DFT results

When the reactant complex of the gas-phase ligand exchange MoH2Cp2 + Zn(C2H5)2 → MoH(C2H5)Cp2 + ZnH(C2H5) (singlet) is calculated with ωB97M-V//ωB97X-D3(BJ) (remark: not checked against measurements), the H_rel (298 K, separated reactants as zero) is -44.0 kJ mol⁻¹.
When Al-doped tetragonal (P42/nmc) ZrO2 with Al on 6.25% of cation sites and compensating vacancies on 1.56% of O sites (polar-phase (111) in-plane lattice, ε_∥ = +3%, this phase in its lowest-energy epitaxial orientation, single quasirandom Zr30Al2O63 supercell) is calculated with GGA-PBEsol (remark: the same calculation in r2SCAN+rVV10 missed its lab check; the tetragonal cell is distorted, and is tetragonal only on average), the energy relative to the monoclinic film is 15.0 meV per formula unit.
When V_O near the a-Al2O3/a-InGaZn4O7 interface (2.1 Å into the amorphous Al2O3 from interface 2, total charge +1, reaction: H in the O vacancy → the vacancy + H on a nearby anion) is calculated with r²SCAN + harmonic transition-state theory (remark: one path at one site in one model; only H's modes are counted; no tunnelling; not checked against measurements), the hydrogen-to-deuterium isotope effect on the backward reaction rate at 125 °C is 4.9 and the hydrogen-to-deuterium isotope effect on the backward reaction rate at 400 °C is 2.7.
We ran RPBE + transition-state theory with r²SCAN vibrations on the Zr atom adsorbed on the Al/Zr-terminated (111) surface of L1_2 Al3Zr (ideal, unreconstructed surface) (remark: the same calculation in r2SCAN missed its lab check on pure metals' adatoms; its lowest form is Zr on Al's site plus Al adatom; uses lower magnetic states in which it wasn't relaxed) and found that its log10 D of the defect itself, not weighted by its concentration, in cm²/s at 300 °C is -8.3, its log10 of the mass-transfer surface diffusivity δ_s·D_s in cm^3/s at 100 °C, stoichiometric composition is -50.8, its log10 of the mass-transfer surface diffusivity δ_s·D_s in cm^3/s at 300 °C, stoichiometric composition is -36.3 and its log10 of the mass-transfer surface diffusivity δ_s·D_s in cm^3/s at 400 °C, stoichiometric composition is -32.2.